Relaxed structures from a DFT study of these cases:
- an O vacancy with 2 N in place of 2 O beside it near the interface of amorphous SiO2 on amorphous InGaZnO4 (model 2)
- an O vacancy near the interface of amorphous SiO2 on amorphous InGaZnO4 (model 2)

They can include metastable forms and reference structures, such as a clean host or a free molecule. Learned potentials proposed many of the starting structures, and made any amorphous part.

A periodic cell (Ga20In20N2O147Si35Zn20, charge +6), relaxed in HSE06:
244
Lattice="11 0 0 0 11 0 0 0 26.7144" pbc="T T T"
Zn 10.625 3.345 0.032
O 3.631 8.815 0.027
In 10.755 8.947 0.188
Zn 8.88 1.015 0.395
O 6.755 1.373 0.384
O 6.869 3.906 0.395
O 6.709 9.567 0.425
O 6.477 6.909 0.57
Ga 2.609 10.185 0.76
Zn 5.52 0.028 1.028
Zn 2.683 7.346 1.033
Zn 10.944 5.907 1.089
O 9.571 10.373 1.282
O 0.732 4.189 1.44
O 3.692 0.395 1.49
Zn 3.133 2.247 1.462
O 9.263 2.506 1.622
O 8.804 5.365 1.745
O 10.154 7.612 1.736
O 1.56 8.998 1.748
O 3.8 6.104 1.825
In 7.812 9.71 2.248
In 7.669 3.6 2.358
In 5.685 6.651 2.424
O 1.003 1.181 2.8
In 10.921 2.911 2.812
O 5.886 10.317 2.848
Ga 8.948 6.797 2.91
Zn 10.578 10.893 2.991
O 3.345 3.079 3.177
O 7.391 7.864 3.157
O 6.546 5.027 3.346
In 3.067 5.199 3.509
O 1.367 6.633 3.541
Ga 1.451 8.46 3.531
O 6.781 2.218 3.655
O 8.708 10.807 3.805
Ga 4.508 10.225 3.966
Zn 2.281 1.646 4.239
O 3.141 8.911 4.241
Zn 4.994 2.541 4.328
O 4.676 6.524 4.384
O 10.305 3.76 4.498
O 0.477 9.673 4.538
O 9.47 6.682 4.668
O 4.007 0.796 4.768
Ga 7.625 1.044 4.76
In 0.262 5.546 4.991
Zn 7.051 8.494 5.03
Ga 6.186 5.286 5.131
O 2.154 4.661 5.278
Ga 4.162 7.89 5.519
O 5.299 9.364 5.499
O 4.908 4.043 5.651
Zn 9.729 10.404 5.725
O 1.202 1.148 5.763
O 9.066 1.329 5.908
O 7.764 4.49 6.031
O 6.827 6.812 6.053
Ga 1.348 10.346 6.144
O 8.171 9.432 6.177
O 6.471 0.972 6.259
Ga 8.674 6.228 6.381
In 9.569 3.256 6.459
N 0.971 7.445 6.546
Ga 3.331 4.231 6.654
In 4.686 0.135 6.79
O 10.265 5.272 6.832
O 3.099 2.458 7.141
O 4.202 7.125 7.158
O 2.877 10.027 7.166
O 10.927 10.23 7.271
Ga 1.373 1.894 7.431
N 0.904 7.882 7.541
Zn 7.915 0.847 7.597
Zn 6.751 3.859 7.556
Ga 8.111 8.977 7.92
O 0.073 3.017 7.955
Zn 6.099 6.948 7.971
O 8.799 7.265 7.985
O 2.415 5.1 8.052
O 8.165 2.696 8.19
O 5.105 3.954 8.458
Zn 0.481 4.861 8.511
Ga 3.299 6.553 8.63
Zn 3.989 2.429 8.834
O 6.472 8.662 8.757
O 8.546 10.515 8.811
O 4.582 0.522 8.869
O 7.147 5.486 8.924
O 1.487 1.004 9.097
Zn 10.466 10.612 9.155
In 2.808 10.315 9.309
O 10.782 6.405 9.485
Ga 8.835 6.128 9.624
Ga 8.64 2.821 9.944
O 4.675 6.38 9.852
O 2.57 7.714 9.879
Ga 5.708 4.839 9.967
O 9.859 1.447 10.311
O 0.794 9.55 10.325
Ga 0.618 2.045 10.418
O 9.286 4.444 10.428
Ga 0.751 7.651 10.357
O 3.952 2.819 10.691
O 1.123 3.815 10.694
In 7.021 8.738 10.727
O 7.301 2.086 11.054
In 5.131 1.129 11.15
O 8.172 6.97 11.198
O 8.955 9.491 11.341
O 3.569 10.638 11.287
Ga 3.847 7.176 11.403
Ga 2.786 3.904 11.578
O 5.993 4.641 11.719
O 6.36 10.497 11.664
In 8.406 0.413 11.756
Zn 10.682 4.797 11.783
O 0.991 1.253 12.005
O 0.214 6.856 12.041
O 5.552 7.817 12.063
O 3.065 5.688 12.158
In 1.677 10.305 12.197
O 2.961 8.442 12.58
Zn 6.817 3.15 12.734
In 9.6 8.121 12.684
In 6.866 6.108 12.845
In 4.761 9.555 13.014
O 5.412 1.904 13.127
O 2.595 3.431 13.315
Zn 1.542 7.326 13.409
O 10.475 3.774 13.489
O 9.133 0.606 13.623
O 0.358 9.058 13.591
O 7.926 4.38 13.697
In 0.97 2.176 13.849
O 8.378 7.026 13.963
O 1.839 0.044 14.172
In 3.367 5.036 14.289
O 5.227 6.058 14.352
O 5.355 10.672 14.521
Si 5.239 1.268 14.638
Si 9.262 4.02 14.586
O 8.734 9.269 14.735
Si 0.866 9.994 14.906
Si 9.148 10.824 15.021
O 2.088 6.541 15.087
O 3.81 1.679 15.244
Si 8.138 7.894 15.342
O 8.925 2.677 15.409
O 6.37 2.018 15.528
O 4.037 8.128 15.54
O 6.56 7.988 15.569
O 10.661 10.778 15.59
O 1.381 2.75 15.705
O 9.707 5.107 15.708
Si 5.26 7.072 15.652
O 1.564 8.996 15.931
Si 2.556 7.756 16.122
O 8.207 0.33 16.204
Si 2.87 2.543 16.207
O 3.657 4.063 16.211
Si 7.801 1.884 16.273
O 8.841 7.309 16.637
O 5.08 6.149 16.945
Si 9.268 5.802 17.119
Si 4.511 4.732 17.48
O 2.874 1.971 17.682
O 2.637 7.395 17.658
O 7.83 2.38 17.793
O 8.027 5.014 17.78
O 5.723 3.799 17.878
O 10.406 6.005 18.223
O 0.526 0.765 18.447
Si 7.245 3.744 18.419
O 3.479 4.862 18.678
Si 1.796 1.733 18.849
Si 2.51 7.838 19.222
O 9.678 9.729 19.278
O 1.203 3.137 19.363
O 2.877 9.39 19.41
Si 10.677 10.987 19.598
Si 10.756 6.486 19.738
O 1.017 7.473 19.668
O 2.713 1.009 19.97
O 7.263 3.7 20.023
Si 3.666 5.39 20.207
O 3.507 6.987 20.151
O 9.756 1.054 20.425
O 9.602 7.368 20.455
Si 2.406 10.512 20.479
O 0.044 5.148 20.61
Si 9.161 8.91 20.614
O 0.811 10.404 20.609
Si 1.132 3.962 20.74
O 5.139 5.091 20.695
O 7.578 8.909 21.009
O 2.561 4.638 21.101
Si 6.434 4.354 21.248
Si 9.221 0.485 21.843
O 0.817 2.885 21.913
O 7.349 5.491 21.918
O 9.681 9.883 21.877
O 3.066 10.323 21.92
O 7.608 0.387 22.009
O 5.928 3.229 22.301
Si 7.126 9.84 22.271
O 5.542 9.669 22.4
Si 4.277 10.492 22.925
O 9.844 1.429 23.002
O 4.748 1.002 23.188
Si 0.253 2.177 23.214
O 9.484 4.795 23.225
Si 8.171 5.771 23.25
O 8.908 7.227 23.351
Si 5.22 2.489 23.51
O 7.753 9.496 23.762
O 1.195 1.093 24.009
O 3.842 3.195 24.091
O 0.82 5.901 24.135
Si 10.61 4.846 24.33
O 3.75 9.861 24.345
O 0.229 3.353 24.372
Si 8.854 8.481 24.351
O 7.279 5.468 24.541
O 3.089 7.234 24.706
O 6.247 2.524 24.787
O 10.222 9.047 24.965
O 5.548 8.136 25.143
Si 1.958 6.211 25.223
Si 3.983 8.507 25.152
Si 1.021 1.066 25.607
Si 3.25 3.336 25.557
O 2.629 4.807 25.755
O 8.153 7.867 25.765
O 10.012 5.024 25.882
O 10.57 1.523 26.169
O 2.176 2.192 26.177
Si 6.648 8.196 26.298
O 1.304 10.624 26.304
Si 6.115 2.686 26.366
In 7.965 5.572 26.412
O 1.233 6.909 26.54
O 4.466 2.96 26.663

A periodic cell (Ga20In20N2O147Si35Zn20, charge +6), relaxed in HSE06:
244
Lattice="11 0 0 0 11 0 0 0 26.7144" pbc="T T T"
O 3.647 8.812 0.032
Zn 10.695 3.406 0.231
In 10.729 8.972 0.203
Zn 8.929 1.084 0.4
O 6.827 1.357 0.371
O 6.957 3.887 0.458
O 6.688 9.507 0.466
O 6.489 6.851 0.612
Ga 2.614 10.178 0.744
Zn 5.592 0.026 1.043
Zn 2.695 7.382 1.014
Zn 10.979 6.006 1.335
O 9.574 10.435 1.26
Zn 3.228 2.148 1.421
O 3.749 0.304 1.531
O 9.372 2.57 1.651
O 1.53 9.009 1.713
O 0.882 4.28 1.77
O 8.926 5.4 1.764
O 3.746 6.066 1.778
O 10.055 7.742 1.809
In 7.858 9.697 2.245
In 7.782 3.649 2.446
In 5.614 6.597 2.444
O 1.032 1.138 2.791
O 6 10.461 2.91
In 10.953 2.834 2.98
Ga 8.859 6.83 2.95
Zn 10.604 10.845 2.986
O 3.389 2.983 3.119
In 2.673 4.982 3.118
O 7.32 7.894 3.162
O 6.683 5.11 3.381
O 1.22 6.644 3.429
Ga 1.455 8.462 3.499
O 6.819 2.259 3.661
O 8.756 10.801 3.811
Ga 4.538 10.233 3.914
O 3.178 8.886 4.126
Zn 2.327 1.578 4.224
Zn 5.023 2.549 4.336
O 4.698 6.516 4.368
O 10.086 3.827 4.452
O 0.502 9.662 4.526
Ga 7.614 1.021 4.735
O 9.408 6.743 4.7
O 4.029 0.785 4.759
In 0.164 5.571 4.963
Zn 7.03 8.502 5.036
O 2.017 4.558 5.061
Ga 6.126 5.333 5.134
Ga 4.162 7.874 5.461
O 5.274 9.372 5.471
O 1.165 1.161 5.721
O 4.879 4.043 5.655
Zn 9.7 10.418 5.724
O 9.047 1.346 5.894
O 7.71 4.524 6.054
O 6.793 6.845 6.089
Ga 1.325 10.359 6.13
O 6.457 0.979 6.233
O 8.126 9.473 6.183
Ga 8.62 6.255 6.411
In 9.49 3.282 6.465
Ga 3.206 4.235 6.462
N 0.968 7.451 6.495
In 4.694 0.096 6.772
O 10.226 5.293 6.819
O 3.031 2.506 7.097
O 4.172 7.19 7.137
O 2.849 10.045 7.141
O 10.903 10.247 7.252
Ga 1.321 1.907 7.399
Zn 6.697 3.861 7.543
N 0.867 7.884 7.489
Zn 7.894 0.86 7.581
O 0.029 3.036 7.92
O 2.36 5.145 7.874
Ga 8.086 9.001 7.924
Zn 6.051 6.982 7.985
O 8.797 7.304 7.998
O 8.132 2.708 8.183
O 5.125 3.917 8.529
Zn 0.455 4.873 8.474
Ga 3.272 6.532 8.573
O 4.545 0.545 8.828
Zn 3.935 2.459 8.786
O 6.446 8.695 8.759
O 8.532 10.541 8.807
O 7.137 5.525 8.921
O 1.439 1.018 9.067
Zn 10.452 10.628 9.144
In 2.781 10.346 9.279
O 10.762 6.396 9.475
Ga 8.819 6.143 9.627
O 4.647 6.369 9.807
Ga 8.617 2.832 9.934
O 2.535 7.662 9.851
Ga 5.725 4.859 9.976
O 9.841 1.465 10.305
Ga 0.731 7.647 10.342
O 0.789 9.55 10.295
Ga 0.602 2.057 10.413
O 9.254 4.452 10.433
O 3.859 2.768 10.67
O 1.104 3.829 10.676
In 7.007 8.742 10.725
O 7.278 2.096 11.041
In 5.11 1.144 11.119
O 8.157 6.977 11.207
O 8.941 9.497 11.336
O 3.551 10.637 11.253
Ga 3.82 7.171 11.362
Ga 2.766 3.904 11.573
O 6.337 10.508 11.638
In 8.381 0.42 11.737
O 5.962 4.649 11.731
Zn 10.663 4.801 11.773
O 0.972 1.255 11.996
O 0.194 6.862 12.032
O 5.525 7.815 12.034
O 3.059 5.687 12.146
In 1.662 10.305 12.174
O 2.939 8.442 12.546
Zn 6.808 3.154 12.729
In 9.584 8.127 12.685
In 6.848 6.115 12.851
In 4.737 9.561 12.976
O 5.402 1.906 13.106
O 2.576 3.445 13.313
Zn 1.531 7.331 13.397
O 10.464 3.773 13.48
O 9.091 0.607 13.611
O 0.349 9.064 13.578
O 7.916 4.384 13.694
In 0.963 2.176 13.843
O 8.361 7.032 13.967
O 1.848 0.038 14.149
In 3.36 5.049 14.282
O 5.216 6.078 14.356
O 5.335 10.668 14.491
Si 5.23 1.264 14.614
Si 9.254 4.021 14.58
O 8.742 9.266 14.742
Si 0.865 10.001 14.889
Si 9.14 10.829 15.009
O 2.081 6.554 15.079
O 3.805 1.688 15.22
O 8.915 2.677 15.403
Si 8.133 7.896 15.35
O 6.365 2.003 15.511
O 6.556 7.996 15.589
O 4.026 8.142 15.553
O 10.663 10.809 15.553
O 1.375 2.746 15.701
O 9.706 5.106 15.703
Si 5.251 7.088 15.661
O 1.548 9.005 15.926
Si 2.542 7.767 16.124
O 8.207 0.327 16.202
Si 2.868 2.544 16.192
O 3.65 4.067 16.206
Si 7.793 1.879 16.264
O 8.844 7.307 16.638
O 5.068 6.157 16.948
Si 9.275 5.8 17.117
Si 4.51 4.732 17.474
O 2.881 1.952 17.659
O 2.617 7.402 17.661
O 7.823 2.376 17.785
O 8.037 5.011 17.782
O 5.73 3.803 17.86
O 10.415 6.002 18.221
Si 7.248 3.743 18.412
O 0.537 0.747 18.451
O 3.494 4.847 18.686
Si 1.81 1.72 18.833
Si 2.515 7.825 19.233
O 1.222 3.129 19.337
O 9.711 9.704 19.292
O 2.884 9.375 19.437
Si 10.695 10.974 19.61
Si 10.764 6.461 19.745
O 1.032 7.443 19.697
O 2.737 1.004 19.95
O 7.262 3.7 20.016
O 3.53 6.973 20.144
Si 3.678 5.376 20.214
O 9.762 1.031 20.435
O 9.611 7.344 20.467
Si 2.427 10.518 20.489
O 0.039 5.112 20.606
Si 9.182 8.889 20.625
O 0.833 10.416 20.633
Si 1.142 3.937 20.724
O 5.141 5.071 20.734
O 7.598 8.898 21.015
O 2.559 4.631 21.098
Si 6.445 4.33 21.26
Si 9.25 0.46 21.861
O 0.847 2.828 21.875
O 9.702 9.856 21.892
O 3.096 10.37 21.931
O 7.639 0.369 22.043
O 7.363 5.446 21.959
O 5.956 3.18 22.297
Si 7.147 9.822 22.282
O 5.559 9.67 22.397
Si 4.303 10.489 22.946
O 9.893 1.396 23.016
Si 0.305 2.148 23.2
O 4.788 0.983 23.286
O 9.492 4.745 23.284
Si 8.186 5.729 23.291
O 8.92 7.187 23.381
Si 5.273 2.48 23.543
O 7.754 9.456 23.775
O 1.241 1.078 24.027
O 3.903 3.217 24.114
O 0.81 5.885 24.185
O 0.318 3.33 24.339
O 3.766 9.813 24.34
Si 10.637 4.785 24.371
Si 8.853 8.446 24.373
O 7.302 5.443 24.593
O 6.314 2.557 24.807
O 3.062 7.208 24.767
O 10.22 9.024 24.979
O 5.549 8.072 25.172
Si 3.992 8.47 25.161
Si 1.934 6.182 25.285
Si 1.059 1.106 25.624
Si 3.313 3.344 25.58
O 2.634 4.784 25.807
O 8.156 7.839 25.797
O 10.066 4.934 25.934
O 10.649 1.619 26.228
O 2.256 2.184 26.204
Si 6.644 8.137 26.335
O 1.313 10.652 26.31
Si 6.195 2.696 26.392
In 8.034 5.556 26.448
O 1.2 6.856 26.614
O 4.539 2.964 26.682

A periodic cell (Ga20In20N2O147Si35Zn20, charge +5, net moment 1 μB), relaxed in HSE06:
244
Lattice="11 0 0 0 11 0 0 0 26.7144" pbc="T T T"
Zn 8.826 1.266 0.138
O 4.631 3.06 0.056
O 1.155 6.819 0.086
O 3.639 8.903 0.087
O 6.821 1.34 0.309
In 10.695 9.027 0.265
Zn 10.812 3.354 0.609
O 7.15 3.828 0.589
O 6.622 6.785 0.662
O 6.603 9.422 0.694
Ga 2.631 10.241 0.852
O 9.47 10.603 0.929
Zn 2.688 7.499 1.071
Zn 5.72 0.092 1.235
Zn 0.09 5.961 1.579
Zn 2.898 2.003 1.658
O 3.797 6.19 1.734
O 3.845 0.214 1.772
O 9.492 2.413 1.778
O 9.15 5.487 1.823
O 1.473 9.068 1.763
O 0.992 4.207 2.013
O 9.682 8.105 1.975
In 8.112 9.605 2.22
Zn 10.301 0.678 2.361
In 5.653 6.588 2.456
O 1.189 1.188 2.616
In 8.151 3.679 2.734
O 3.527 3.144 3.001
Ga 8.691 6.838 3.029
In 2.804 5.068 3.102
O 7.169 7.964 3.229
O 6.278 10.697 3.228
O 1.115 6.703 3.328
O 6.931 5.265 3.429
Ga 1.526 8.503 3.541
O 8.945 10.941 3.639
O 6.787 2.393 3.667
In 0.598 2.923 3.706
O 3.375 8.745 3.895
Ga 4.626 10.215 3.882
Zn 4.902 2.493 4.155
Zn 1.956 0.523 4.335
O 9.896 3.901 4.315
O 4.588 6.295 4.353
Ga 7.445 0.91 4.506
O 3.846 0.662 4.723
O 9.304 6.797 4.762
O 0.913 9.77 4.767
O 1.832 4.401 4.905
In 0.046 5.653 4.96
Ga 6.087 5.256 5.128
Zn 7.079 8.581 5.093
O 0.702 1.585 5.358
Ga 4.223 7.78 5.4
O 5.25 9.351 5.504
Zn 9.909 10.782 5.454
O 4.796 3.902 5.647
O 8.814 1.385 5.76
O 6.708 6.861 6.043
O 7.544 4.461 6.087
N 1.333 7.193 6.095
O 8.312 9.631 6.066
O 6.301 1.128 6.219
Ga 3.032 3.964 6.319
In 9.355 3.261 6.414
Ga 8.486 6.182 6.438
Ga 1.26 9.702 6.613
In 4.572 0.172 6.769
O 10.104 5.218 6.793
N 0.831 7.814 6.942
O 2.828 2.245 7.005
Zn 6.355 3.179 7.109
O 4.132 7.155 7.098
Ga 1.015 1.641 7.266
O 2.889 9.995 7.325
O 0.05 10.867 7.28
Zn 7.897 0.757 7.447
O 2.321 4.956 7.758
Ga 8.119 8.996 7.774
O 10.904 2.948 7.88
O 8.813 7.32 7.916
Zn 5.986 6.979 7.968
O 8.03 2.609 8.104
Zn 0.379 4.801 8.366
O 5.163 3.665 8.487
Ga 3.208 6.378 8.453
O 6.468 8.728 8.63
O 8.55 10.488 8.735
Zn 3.651 2.49 8.765
O 4.547 0.62 8.86
O 7.125 5.607 8.877
O 1.524 1.13 9.135
Zn 10.366 10.653 9.325
O 10.731 6.344 9.407
In 2.812 10.468 9.374
Ga 8.796 6.133 9.566
O 4.574 6.201 9.697
Ga 8.574 2.808 9.815
Ga 5.772 4.75 9.807
O 2.482 7.504 9.756
O 0.802 9.521 10.237
O 9.815 1.459 10.289
Ga 0.714 7.587 10.272
Ga 0.582 2.076 10.423
O 9.195 4.423 10.381
In 7.06 8.794 10.589
O 3.796 2.8 10.653
O 1.059 3.844 10.701
In 5.147 1.221 11.009
O 7.264 2.106 10.995
O 8.194 7.037 11.15
Ga 3.813 7.113 11.23
O 8.989 9.566 11.294
O 3.556 10.72 11.317
O 6.347 10.521 11.542
Ga 2.731 3.93 11.569
O 5.994 4.659 11.606
Zn 10.595 4.785 11.734
In 8.343 0.458 11.767
O 5.514 7.82 11.858
O 0.889 1.227 12.01
O 0.175 6.856 11.981
O 3.046 5.703 12.145
In 1.641 10.293 12.177
O 2.93 8.431 12.421
In 9.586 8.141 12.628
Zn 6.799 3.202 12.665
In 6.837 6.147 12.726
In 4.743 9.571 12.831
O 5.437 1.911 13.053
O 2.545 3.462 13.312
Zn 1.568 7.3 13.312
O 10.428 3.769 13.467
O 9.068 0.615 13.628
O 0.354 9.045 13.562
O 7.892 4.417 13.663
In 0.941 2.182 13.836
O 8.337 7.051 13.902
O 1.843 0.023 14.146
In 3.37 5.056 14.263
O 5.216 6.111 14.276
O 5.322 10.648 14.389
Si 5.232 1.243 14.544
Si 9.216 4.03 14.56
O 8.747 9.262 14.732
Si 0.86 9.985 14.878
O 2.08 6.559 15.044
Si 9.135 10.821 15.016
O 3.804 1.685 15.14
Si 8.123 7.885 15.305
O 8.86 2.693 15.388
O 6.339 1.949 15.505
O 6.55 8.011 15.548
O 4.017 8.145 15.521
O 10.661 10.799 15.544
Si 5.248 7.099 15.597
O 1.384 2.725 15.696
O 9.687 5.097 15.697
O 1.532 8.992 15.926
Si 2.891 2.525 16.146
Si 2.54 7.762 16.099
O 8.215 0.323 16.216
O 3.671 4.052 16.179
Si 7.767 1.869 16.26
O 8.813 7.286 16.604
O 5.081 6.143 16.872
Si 9.275 5.799 17.114
Si 4.537 4.729 17.438
O 2.941 1.924 17.61
O 2.641 7.405 17.64
O 7.813 2.363 17.785
O 5.76 3.815 17.843
O 8.073 4.997 17.828
O 10.428 6.035 18.203
O 0.617 0.72 18.449
Si 7.261 3.731 18.435
O 3.548 4.856 18.672
Si 1.89 1.702 18.805
Si 2.559 7.82 19.218
O 1.306 3.115 19.306
O 9.811 9.685 19.317
O 2.936 9.366 19.44
Si 10.787 10.964 19.627
Si 10.806 6.445 19.737
O 1.084 7.417 19.692
O 2.839 0.999 19.909
O 7.257 3.672 20.042
O 3.59 6.977 20.117
Si 3.737 5.38 20.203
O 9.85 1.028 20.436
O 9.674 7.332 20.49
Si 2.527 10.53 20.492
O 0.084 5.074 20.566
Si 1.208 3.913 20.701
Si 9.264 8.885 20.655
O 0.933 10.442 20.661
O 5.194 5.092 20.751
O 7.681 8.92 21.049
O 2.608 4.639 21.076
Si 6.463 4.303 21.311
O 0.95 2.778 21.835
Si 9.357 0.465 21.875
O 9.802 9.86 21.904
O 3.224 10.428 21.922
O 7.411 5.369 22.048
O 7.746 0.395 22.056
O 5.912 3.17 22.335
Si 7.244 9.856 22.317
O 5.658 9.719 22.444
O 10.019 1.391 23.023
Si 4.384 10.508 23
Si 0.438 2.141 23.201
O 4.853 0.987 23.434
O 9.522 4.73 23.424
Si 8.221 5.714 23.381
O 8.912 7.193 23.416
Si 5.295 2.514 23.649
O 7.866 9.508 23.802
O 1.348 1.081 24.077
O 3.919 3.229 24.229
O 0.475 3.342 24.293
O 3.793 9.757 24.325
O 0.785 5.898 24.357
Si 8.905 8.446 24.425
Si 10.683 4.713 24.503
O 7.344 5.493 24.699
O 6.375 2.681 24.869
O 3.031 7.214 24.949
O 10.323 8.925 25.006
Si 3.997 8.481 25.247
O 5.551 8.069 25.3
Si 1.91 6.169 25.456
Si 1.115 1.168 25.671
Si 3.385 3.369 25.727
O 2.636 4.781 25.946
O 8.181 7.942 25.857
O 10.126 4.746 26.061
O 10.703 1.728 26.218
O 2.335 2.179 26.321
Si 6.674 8.122 26.442
O 1.353 10.727 26.397
Si 6.243 2.774 26.475
In 8.146 5.487 26.533

A periodic cell (Ga20In20N2O147Si35Zn20, charge +4, net moment 2 μB), relaxed in HSE06:
244
Lattice="11 0 0 0 11 0 0 0 26.7144" pbc="T T T"
O 4.621 3.067 0.048
O 1.167 6.809 0.082
O 3.603 8.891 0.09
Zn 8.801 1.282 0.169
O 6.794 1.335 0.313
In 10.67 9.048 0.288
Zn 10.814 3.333 0.617
O 7.147 3.821 0.593
O 6.626 6.789 0.685
O 6.571 9.424 0.715
Ga 2.602 10.238 0.85
O 9.443 10.623 0.949
Zn 2.669 7.495 1.121
Zn 5.69 0.098 1.254
Zn 0.111 5.909 1.558
O 3.813 0.246 1.722
Zn 2.862 2.009 1.681
O 3.831 6.178 1.7
O 1.41 9.086 1.737
O 9.479 2.42 1.785
O 9.162 5.498 1.832
O 1.032 4.155 1.983
O 9.639 8.135 1.973
In 8.081 9.615 2.245
Zn 10.286 0.688 2.39
In 5.652 6.618 2.492
O 1.171 1.197 2.641
In 8.188 3.696 2.799
O 3.559 3.138 3.006
Ga 8.715 6.858 3.046
In 2.852 5.061 3.084
O 1.138 6.682 3.191
O 7.17 7.965 3.263
O 6.247 10.683 3.254
O 6.947 5.278 3.447
Ga 1.515 8.49 3.526
O 6.804 2.392 3.69
In 0.619 2.951 3.732
O 3.386 8.724 3.685
O 8.93 10.941 3.658
Ga 4.587 10.167 3.881
Zn 4.915 2.476 4.173
O 9.935 3.957 4.316
Zn 1.93 0.493 4.359
O 4.574 6.264 4.359
Ga 7.439 0.901 4.535
O 3.834 0.648 4.706
O 0.897 9.753 4.75
O 9.399 6.838 4.753
O 1.872 4.405 4.901
In 0.204 5.798 4.996
Ga 6.107 5.275 5.149
Zn 6.938 8.595 5.127
O 0.708 1.599 5.374
Ga 3.954 7.689 5.41
O 5.084 9.267 5.512
Zn 9.885 10.745 5.466
O 4.838 3.893 5.692
O 8.831 1.391 5.766
N 1.884 7.258 5.756
O 6.792 6.849 6.03
O 7.603 4.472 6.091
O 8.234 9.637 6.063
O 6.301 1.087 6.222
Ga 3.055 3.971 6.331
In 9.415 3.281 6.379
Ga 8.568 6.21 6.394
Ga 1.221 9.538 6.611
In 4.554 0.143 6.751
O 10.2 5.261 6.761
N 1.436 7.657 6.871
O 2.833 2.25 7.025
Zn 6.403 3.206 7.116
O 4.272 7.071 7.129
O 0.033 10.767 7.231
Ga 1.024 1.606 7.256
O 2.827 10.081 7.31
Zn 7.91 0.764 7.447
O 2.362 4.939 7.787
Ga 8.129 9 7.776
O 10.93 2.945 7.866
Zn 6.043 6.967 7.934
O 8.843 7.323 7.917
O 8.074 2.618 8.087
Zn 0.424 4.813 8.336
Ga 3.165 6.462 8.415
O 5.266 3.57 8.571
O 6.488 8.72 8.639
O 8.572 10.493 8.738
Zn 3.682 2.506 8.75
O 4.535 0.61 8.861
O 7.111 5.636 8.922
O 1.416 1.052 9.133
Zn 10.412 10.688 9.259
O 10.746 6.332 9.415
In 2.801 10.451 9.357
Ga 8.804 6.139 9.566
O 4.477 6.129 9.737
Ga 8.559 2.824 9.809
Ga 5.752 4.771 9.83
O 2.498 7.575 9.779
O 9.791 1.476 10.302
Ga 0.715 7.594 10.264
O 0.764 9.514 10.259
Ga 0.562 2.075 10.427
O 9.176 4.433 10.394
O 3.736 2.771 10.65
In 7.057 8.785 10.595
O 1.044 3.836 10.718
In 5.139 1.228 10.973
O 7.246 2.115 10.986
O 8.202 7.028 11.168
Ga 3.799 7.106 11.232
O 8.953 9.556 11.328
O 3.535 10.722 11.306
O 6.327 10.526 11.521
Ga 2.721 3.94 11.569
O 5.965 4.662 11.638
In 8.337 0.462 11.737
Zn 10.587 4.795 11.727
O 5.509 7.814 11.857
O 0.862 1.221 12.017
O 0.171 6.85 11.983
O 3.004 5.716 12.174
In 1.629 10.286 12.161
O 2.932 8.435 12.441
In 9.581 8.126 12.628
Zn 6.795 3.198 12.66
In 6.831 6.15 12.728
In 4.736 9.588 12.804
O 5.429 1.908 13.044
O 2.559 3.456 13.316
Zn 1.57 7.29 13.302
O 10.431 3.772 13.476
O 8.987 0.627 13.63
O 0.344 9.041 13.561
O 7.89 4.413 13.672
In 0.95 2.183 13.83
O 8.319 7.056 13.917
O 1.857 0.011 14.136
In 3.365 5.063 14.262
O 5.205 6.126 14.291
O 5.324 10.643 14.381
Si 5.238 1.238 14.533
Si 9.216 4.03 14.563
O 8.748 9.264 14.759
Si 0.855 9.989 14.862
Si 9.117 10.831 15.007
O 3.815 1.678 15.148
O 2.07 6.565 15.053
Si 8.11 7.892 15.317
O 8.867 2.702 15.409
O 6.346 1.944 15.498
O 4.002 8.159 15.545
O 10.659 10.836 15.497
Si 5.234 7.114 15.609
O 6.538 8.024 15.572
O 1.391 2.717 15.696
O 9.685 5.104 15.699
O 1.506 9.001 15.933
Si 2.898 2.523 16.143
Si 2.52 7.772 16.103
O 8.226 0.329 16.234
O 3.673 4.053 16.181
Si 7.767 1.871 16.265
O 8.797 7.286 16.617
O 5.07 6.154 16.885
Si 9.272 5.802 17.115
Si 4.531 4.735 17.44
O 2.944 1.927 17.612
O 2.615 7.412 17.647
O 7.798 2.363 17.793
O 8.079 4.994 17.84
O 5.757 3.827 17.851
O 10.429 6.043 18.202
O 0.618 0.719 18.446
Si 7.257 3.734 18.443
O 3.541 4.854 18.674
Si 1.89 1.703 18.802
Si 2.55 7.822 19.224
O 1.302 3.115 19.302
O 9.813 9.682 19.314
O 2.931 9.368 19.45
Si 10.784 10.965 19.624
Si 10.799 6.447 19.739
O 1.079 7.418 19.711
O 2.837 1 19.91
O 7.252 3.683 20.052
O 3.588 6.977 20.115
Si 3.73 5.38 20.204
O 9.84 1.03 20.423
O 9.666 7.333 20.49
Si 2.523 10.535 20.501
O 0.073 5.071 20.561
Si 1.198 3.912 20.699
Si 9.259 8.888 20.653
O 0.928 10.45 20.663
O 5.185 5.09 20.759
O 7.676 8.922 21.042
O 2.596 4.643 21.073
Si 6.455 4.306 21.325
O 0.939 2.775 21.827
Si 9.344 0.473 21.864
O 9.796 9.869 21.895
O 3.218 10.434 21.93
O 7.733 0.397 22.035
O 7.393 5.374 22.072
O 5.906 3.164 22.338
Si 7.235 9.858 22.311
O 5.649 9.713 22.43
O 9.998 1.406 23.007
Si 4.383 10.502 23.008
Si 0.422 2.148 23.198
O 4.864 0.978 23.433
O 9.515 4.746 23.43
Si 8.21 5.724 23.404
O 8.889 7.208 23.425
Si 5.293 2.509 23.657
O 7.86 9.525 23.794
O 1.326 1.085 24.066
O 3.91 3.214 24.223
O 0.462 3.352 24.28
O 3.796 9.752 24.33
O 0.778 5.903 24.357
Si 8.886 8.459 24.44
Si 10.675 4.723 24.512
O 7.346 5.5 24.726
O 6.371 2.682 24.873
O 3.025 7.215 24.92
O 10.303 8.936 25.021
O 5.536 8.064 25.32
Si 3.981 8.475 25.26
Si 1.911 6.174 25.454
Si 1.098 1.173 25.665
Si 3.375 3.365 25.723
O 2.639 4.783 25.923
O 8.157 7.966 25.862
O 10.123 4.744 26.068
O 10.682 1.731 26.203
O 2.316 2.187 26.307
O 1.339 10.733 26.378
Si 6.233 2.776 26.484
Si 6.657 8.124 26.466
In 8.14 5.483 26.57
